DFT results

When the reaction Ru(PhEt)* + O* → Ru* + cyclo[C(CH2CH3)(O)CHCHCHCHCH]* on Ru(0001) (PhEt: ethylbenzene) is calculated with rev-vdW-DF2 (remark: this method puts whole depositions too far uphill), the surface reaction energy ΔE, each adsorbate in its own cell is 0.99 eV.

When Rh$_5$Y (space group #191) (structure optimized with r2SCAN) is calculated with hybrid DFT (HSE06), the resistivity–mean free path product for transport along a, constant-λ approximation is 9.13 ×10⁻¹⁶ Ω m², the ρ₀λ product along c (constant mean free path approximation) is 5.11 ×10⁻¹⁶ Ω m² and the resistivity-mean free path product ρλ in the constant-λ approximation (from the orientationally averaged conductivity) is 7.23 ×10⁻¹⁶ Ω m².

When Ba$_2$BiSb$_2$ (space group #71) (structure optimized with r2SCAN, axes chosen so that c > b > a) is calculated with DFT-PBEsol (remark: without dispersion, so weakly bound layers or chains may lie too far apart), the average carrier speed at the Fermi level is 7.19 ×10⁵ m/s.

We ran transition-state theory on r2SCAN+rVV10 on the reaction CoCp2 → Co(C5H5)* + C5H5* (CoCp2 = bis(cyclopentadienyl)cobalt) at a full inhibitor layer of aniline (bound by aniline → C6H6N* + ½ H2; 5.4 per nm²), less one molecule per cell, on Cu (111), bare (10 Pa gas pressure, 1.48 nm² cell) (remark: not checked against measurements; a surface atom is drawn up, over an unknown barrier; from a constrained structure, not a true saddle; with estimated vibrations) and found that its log10(ν / s⁻¹) of the reaction out of the adsorbed state at 250 °C is 12.7 and its common logarithm of the forward reaction rate coefficient (per second, from the adsorbed state) at 250 °C is -23.6.

When an isolated system of one neutral neon atom and one neutral gold atom (lowest state identified, negative values mean the gold end is negative) is calculated with scalar-relativistic r2SCAN, the dipole at 0.25 Å internuclear separation is 0.65 D, the dipole at 0.3 Å internuclear separation is -1.25 D, the dipole at 0.35 Å internuclear separation is -1.47 D, the dipole at 0.4 Å internuclear separation is 2.99 D, the dipole at 0.45 Å internuclear separation is 2.93 D and the dipole at 0.5 Å internuclear separation is 3.21 D.

We ran DFT (r2SCAN) on Si-site As neighboring O-site C (As$_{Si}$–C$_{O}$) in α-quartz O$_2$Si (charge 0, C1 symmetry, local vibrational mode: the highest of 2, mainly a stretch of O-C) (remark: its lab check passed, but had no case like this) and found that its harmonic vibrational frequency shift on substituting ¹³C for the defect's ¹²C is -24.1 cm⁻¹ and its ¹⁶O → ¹⁸O isotope shift of the harmonic frequency for an O atom 1.36 Å from the defect C atom is -27.6 cm⁻¹.

When an In atom (bonded to 5 O and 1 H; to 5 O without the defect; 2.02 Å from the defect) at interstitial H (charge -1; as H on metal; nearest metals Ga at 1.8 Å, In at 2.0 Å, In at 2.7 Å, In at 3.0 Å and Ga at 3.0 Å) in amorphous multicomponent oxide with In, Ga and Zn cations in a mole ratio of 2:2:1 is calculated with LAK on r2SCAN geometries (remark: such values missed their lab check, which had only other elements; a learned potential made the glass; usually not the lowest form at this charge), the nuclear quadrupole interaction constant C_Q(¹¹⁵In) is 227 MHz.

When an O atom (neighbours Zn at 1.94 Å (which has 4 O), In at 2.05 Å (5 O), In at 2.06 Å (5 O)) in amorphous phase of InGaZnO$_4$ (270 K/ps quench) (quenched sample no. 2, free of defects) is calculated with DFT (r2SCAN) (remark: not checked against measurements; a learned potential made the glass), the initial-state O 1s core-level shift (CLS) from the mean O binding energy in the defect-free film is -0.67 eV.

When the reaction P=O + NH3 → P(NH2)-OH of one molecule with one P=O bond in BPSG with an atomic ratio B:P:Si = 3:2:14 (modeled as Si$_{28}$B$_6$P$_4$O$_{75}$) (minimum encountered when sampling such bonds) is calculated with PBE0-D3(BJ) on r2SCAN+rVV10 geometries (remark: barely checked against measurements; the glass is a bond-switching model; probably about 0.2 eV too low, to judge by coupled cluster on molecules), the transition-state energy relative to the gas-phase molecule and pristine glass is 0.97 eV.

We ran PBEsol on rescaled r2SCAN geometries on CoSi$_2$ (space group #225) (remark: not checked against measurements) and found that its ballistic conductance per cross-sectional area of the bulk crystal for [011] transport at room temperature is 0.804 ×10¹⁵ S/m².

We ran LAK on r2SCAN geometries on a Ga atom (neighbours O at 1.84, 1.88, 1.89, 2.00 and 2.24 Å; nearest metal Ga at 2.92 Å; 2.05 Å from the defect) at an O vacancy (charge +1; the missing O was bonded to 2 In and 2 Ga; nearest metals Ga at 2.1 Å, In at 2.2 Å, In at 2.2 Å, Ga at 2.6 Å and Ga at 3.1 Å) in amorphous In-Ga oxide (In:Ga = 1:5) (remark: a learned potential made the glass; this form is never the stable one in HSE06) and found that its s-channel spin population in the atom's projector augmented-wave sphere is 0.004 electrons, its p-projected spin density integrated over the atomic PAW sphere is 0.003 electrons and its n$_d$↑ − n$_d$↓ in the atom's PAW sphere is 0.007 electrons.

When a Cl atom (bonded to Si) of intact adsorbed SiCl4 on hydroxylated monoclinic HfO$_2$(-111) surface (2.3 terminal OH/nm², 2.3 bridging OH/nm²) (adsorption density 0.76 nm⁻²) is calculated with r2SCAN ΔSCF on r2SCAN+rVV10 geometries (remark: not checked against measurements; at best metastable, as a reacted form is lower), the ΔE$_B$(Cl 2p3/2) relative to Si-bonded Cl in SiCl$_4$ gas is -1.83 eV, the Cl 2p3/2 XPS shift due to initial-state effects, relative to Si-bound Cl in SiCl$_4$ vapor is -0.79 eV and the Cl 2p3/2 final-state shift (screening part only) vs. Si-bonded Cl in SiCl$_4$(g) is -1.04 eV.

When the reaction Zr(CH3)* + F* + CH4(g) → Zr(CH3)2* + HF(g) at the added Zr atom (originally bonded to 6 F) on β-ZrF$_4$(100) + 1 ZrF$_4$ unit (1.54 nm² surface cell) is calculated with RPBE//r2SCAN+rVV10 (remark: not checked against measurements), the reaction energy of the ligand's uptake is 2.99 eV.

When an isolated system of one neutral selenium atom and one neutral tantalum atom (lowest state found, impact parameter b = 0, vs. E$_{cm}$) is calculated with scalar-relativistic CCSD(T) (remark: not checked against measurements), the distance of closest approach at 1000 eV is 0.671 Å.

We ran harmonic transition-state theory on optB88-vdW//rev-vdW-DF2 on the reaction CH3CH* → CH2CH* + H* on Ru/Si-terminated CsCl-type RuSi(110) (remark: the same calculation in rev-vdW-DF2 missed its lab check on barriers) and found that its base-10 logarithm of the forward reaction rate constant in s⁻¹ at 200 °C is 8.6, its base-10 logarithm of the forward reaction rate constant in s⁻¹ at 300 °C is 9.3, its base-10 logarithm of the forward reaction rate constant in s⁻¹ at 400 °C is 9.8 and its log10 of the backward rate constant in site⁻¹ s⁻¹ at 300 °C and unit coverages is 7.7.

We ran PBE0-D3(BJ)//ωB97X-D3(BJ) on the gas-phase dissociation SbF2Br → SbFBr + F (remark: not checked against measurements) and found that its bond strength (BDE, 0 K) is 4.60 eV.

We ran r2SCAN+rVV10 on MoO2Cl2 adsorbed on a full inhibitor layer of dichlorodimethylsilane (bound by SiMe2Cl2 → SiC2H6* + 2 Cl*; 2.0 per nm²) on W (110), bare (1.48 nm² supercell) (remark: not checked against measurements; the inhibitors move aside, over an unknown barrier) and found that its molecular adsorption energy, E(surface + molecule) − E(surface) − E(molecule) is -3.11 eV.

We ran ωB97M-V//ωB97X-D3(BJ) on gaseous S(OH) (name: hydroxosulfur) and found that its S 3p weight in the hole orbital created by vertical ionization is 91 %, its O 2p weight in the hole orbital created by vertical ionization is 7 % and its hole-orbital RMS radius (vertical ionisation) is 1.3 Å.

When gadolinium-doped wurtzite AlN (16.7% of cation sites) ((0001) film, +3% biaxial strain, one Al$_{40}$Gd$_8$N$_{48}$ SQS) is calculated with r2SCAN+rVV10, the mean basal-plane Born effective charge of Al (⊥ c) is 2.60 e, the mean Born effective charge of aluminum parallel to the c axis is 2.75 e, the mean basal-plane Born effective charge of Gd (⊥ c) is 3.15 e, the mean Born effective charge of gadolinium parallel to the c axis is 3.54 e, the mean basal-plane Born effective charge of N (⊥ c) is -2.70 e and the mean Born effective charge of nitrogen parallel to the c axis is -2.88 e.

When the aqueous cleavage of the Si-N bond of Si(NHSiH3)(NH2)2-NH2 (a cluster model of silicon nitride) by water (3 further explicit waters, in pure water, associative path) is calculated with PBE0-D3(BJ)/SMD//B3LYP-D4 (remark: this method missed its lab check; the change with temperature is unreliable; ωB97M-V's Si-N barriers are far below those from measured etch rates), the log10 k (Eyring, per bond, k in s⁻¹, 80 °C, pure water) is 0.8 and the log10 k (Eyring, per bond, k in s⁻¹, 160 °C, pure water) is 1.5.

When tricarbonyl(1,3-cyclohexadiene)ruthenium adsorbed on a full inhibitor layer of bis(dimethylamino)dimethylsilane (bound by SiMe2(NMe2)2 → SiC4H12N* + C2H6N*; 1.1 per nm²), less one molecule per cell, on clean TiN(100) surface (1.78 nm² supercell) is calculated with optB88-vdW//r2SCAN+rVV10 (remark: not checked against measurements), the molecular adsorption energy, E(surface + molecule) − E(surface) − E(molecule) is -1.13 eV.

We ran LAK + defect scattering theory on substitutional C (C_Co) in the off-centre configuration in CoSi (space group #198) (remark: not checked against measurements; only the initial slope, as a whole at.% may add far less; may not be converged with the cell's size) and found that its dilute-limit defect resistivity per at.% is 2310 μΩ cm per at.%.

When the splitting of the silicon model compound Si(OH)$_3$-SiH$_3$ at the Si-Si bond by NH$_3$ in water (3 additional explicit water molecules, 1 M etchant, associative mechanism) is calculated with r2SCAN-D4/SMD//B3LYP-D4 (remark: this method missed its lab check), the Gibbs free energy of the reactant complex relative to the separated reactants at 25 °C is 4.0 kJ mol⁻¹, the Gibbs free energy of the first transition state (Si-N bond formation) relative to the separated reactants at 25 °C is 49.1 kJ mol⁻¹, the ΔG(INT1, adduct) at 25 °C relative to separated reactants is 42.9 kJ mol⁻¹, the Gibbs free energy ΔG at 25 °C of the second transition state, in which the Si–Si bond breaks, referenced to infinitely separated reactants is 96.5 kJ mol⁻¹, the Gibbs free energy of the second intermediate (bond cleaved, new group on the central atom) relative to the separated reactants at 25 °C is 70.9 kJ mol⁻¹ and the ΔG(TS3, H transfer) vs. separated reactants at 25 °C is 67.2 kJ mol⁻¹.

We ran HSE06 ΔSCF on r2SCAN geometries on an O atom (neighbours Ga at 1.87 Å (which has 4 O), In at 2.15 Å (6 O), In at 2.19 Å (5 O), In at 2.62 Å (5 O); 2.85 Å from the defect) at interstitial H (charge -1; as H on metal; nearest metals In at 1.7 Å, Ga at 2.6 Å, Zn at 2.7 Å, Ga at 2.8 Å and Zn at 3.1 Å) in amorphous multicomponent oxide with In, Ga and Zn cations in a mole ratio of 2:1:3 (remark: not checked against measurements; a learned potential made the glass; usually not the lowest form at this charge; includes a lasting rearrangement of the glass; without the cell's charged background, about 0.2 eV higher per unit of positive charge) and found that its XPS chemical shift ΔE$_b$ of the O 1s level relative to its mean in the defect-free film is 0.37 eV.

We ran rev-vdW-DF2 on an ordered monolayer of the thiol C12H26S (R-SH → RS* + H*, R = dodecyl, H* on a surface anion) on bare α-Al2O3(0001) (5.11 molecules per nm², 1 per cell) and found that its gauche defect count of the molecular tails is 0 per cell, its average number of molecule–surface bonds is 1 per molecule and its S(molecule)–Al(surface) bond length is 2.21 Å.

We ran ωB97M-V//ωB97X-D3(BJ) on the gas-phase dissociation Nb(NtBu)H3⁺ (rearranged) → Nb(NtBu)H2⁺ (rearranged) + H (remark: not checked against measurements; unsure, as CCSD(T) disagrees; a ground state's spin is unsure) and found that its D(0 K) is 2.43 eV.

We ran DFT (r2SCAN) on a Zn atom (neighbours O at 1.96, 2.02 and 2.03 Å; H at 1.66 Å; nearest metal Zn at 2.83 Å; 1.66 Å from the defect) at an O vacancy holding one H (charge +1; as H on metal; the missing O was bonded to 4 Zn; nearest metals Zn at 2.0 Å, Zn at 2.1 Å, Zn at 2.2 Å, Zn at 2.6 Å and Zn at 3.6 Å) in amorphous In-Zn oxide (In:Zn = 1:5) (remark: not checked against measurements; a learned potential made the glass; includes a lasting rearrangement of the glass; without the cell's charged background, about 0.2 eV higher per unit of positive charge; with the core hole its sign may differ) and found that its initial-state Zn 1s core-level shift (CLS) from the mean Zn binding energy in the defect-free film is 0.56 eV and its ΔE$_B$(Zn 1s, initial state) with respect to the same site in the defect-free cell is 0.49 eV.

When the scission of the Si-N bond of SiF$_3$-NHSiH$_3$ (a Si3N4 model cluster) by HF$_2$⁻ in aqueous solution (3 additional explicit water molecules, 1 M etchant, associative mechanism) is calculated with ωB97M-V/C-PCM//B3LYP-D4 (remark: this method missed its lab check), the product-complex free energy at 25 °C, referenced to the free reactants is -78.6 kJ mol⁻¹.

We ran binary-encounter-Bethe (BEB) theory on Hartree-Fock orbitals with an ωB97M-V threshold on gaseous PtOF (name: fluorooxoplatinum) (remark: not checked against measurements; its ionization threshold is unsure; Hartree-Fock's electronic state may differ from DFT's; a ground state's spin is unsure) and found that its total ionisation cross section σ$_{ion}$ for 100 eV electrons is 7.24 Å², its total ionisation cross section σ$_{ion}$ for 200 eV electrons is 6.37 Å², its total ionisation cross section σ$_{ion}$ for 500 eV electrons is 4.09 Å² and its total ionisation cross section σ$_{ion}$ for 1000 eV electrons is 2.57 Å².

When AlCl₃ on free-standing monolayer MoS₂ with 1/16 of the top-layer S atoms removed (coverage 0.72 per nm², intact) is calculated with HSE06-D3//r2SCAN+rVV10 (remark: not checked against measurements), the ΔE$_{ads}$ relative to ½ Al$_2$Cl$_6$(g) is -0.47 eV.

When Ta migration by the interstitial mechanism in ZrN (space group Fm-3m) is calculated with DFT (r2SCAN), the Bader charge of Ta in the lowest-energy configuration is 0.80 e, the Ta magnetic moment in the lowest-energy configuration is 0.0 μB, the ground-state relaxation volume is 27.7 Å^3, the shortest Ta–N interatomic distance in the most stable configuration is 2.03 Å and the shortest Ta–Zr interatomic distance in the most stable configuration is 2.30 Å.

When solid B3N3H12 (SMILES [BH2-]1[NH2+][BH2-][NH2+][BH2-][NH2+]1) (molecular crystal, space group Pbcm, 4 formula units per primitive cell) is calculated with r2SCAN-D4//rev-vdW-DF2 (remark: the same calculation in rev-vdW-DF2 missed its lab check on differences between like compounds), the electronic sublimation energy (no vibrational corrections) is 116.3 kJ mol⁻¹, the solid-to-gas enthalpy change at 298 K is 111.7 kJ mol⁻¹ and the DFT-D4 dispersion term in the electronic sublimation energy is 31.0 kJ mol⁻¹.